Simulation summary

| compound | space group | case | functional | remark | volume [Å³/atom] |
|---|---|---|---|---|---|
| Al<sub>2</sub>S<sub>3</sub> | C2/m, #12 | (001) plane strained biaxially by -2% | MACE-MPA-0+D3(BJ) (machine-learned potential) | - | 21 |
| TaNb<sub>7</sub>Mo<sub>4</sub> | I4/mmm, #139 | - | HSE03 | - | 17 |
| GdMnCo<sub>4</sub> | F-43m, #216 | - | HSE | not the ground state | 15 |
| ZrGa<sub>2</sub>Ge | I4/mmm, #139 | - | rev-vdW-DF2 | - | 18 |
| In<sub>2</sub>AsN | P4/mmm, #123 | at 8 GPa | r²SCAN+SOC | - | 17 |
| Mg<sub>4</sub>NbS<sub>3</sub>O<sub>2</sub> | Cm, #8 | - | MACE-MPA-0 (machine-learned potential) | - | 15 |
| delafossite PdCoO2 | R-3m | +0.5% uniaxial strain along [0001] | r²SCAN | - | 10 |
| PdNi2Ga | P4/mmm | - | MS-PBEl | - | 12 |
| Pd<sub>3</sub>PtGeSi<sub>3</sub> | P4mm, #99 | - | PET-MAD-S 1.6 (machine-learned potential) | - | 15 |
| KNa<sub>2</sub>InCl<sub>6</sub> | R-3, #148 | - | PET-OMAD-S+D3(BJ) (machine-learned potential) | - | 26 |
| MgCd3HgSeTe4 | Cm | - | PET-OMAD-S (machine-learned potential) | - | 33 |
| Mg2AuCu | P4/mmm | - | LDA | - | 16 |
| Cs<sub>2</sub>Pd<sub>2</sub>PtSe<sub>4</sub> | Fmmm, #69 | - | r²SCAN | - | 30 |
| Ba<sub>2</sub>ScO<sub>3</sub>Cl | P4/nmm, #129 | - | r²SCAN+rVV10 | - | 18 |
| D022 VAl<sub>3</sub> | I4/mmm, #139 | under uniaxial strain of -1.6% in the [100] direction | r²SCAN | - | 14 |
| In6P2AsSb3 | P3m1 | - | SevenNet-l3i5 (machine-learned potential) | - | 32 |